Crystal & Theory & Internal quantum efficiency at 1000 A/cm² [%] \\
\hline
Sr-doped Ga$_{18}$In$_{18}$N$_{36}$ layer with a thickness of 4 nm & drift-diffusion with HSE06 capture coefficients and radiative matrix elements, and fixed Auger coefficients & 14.9 \\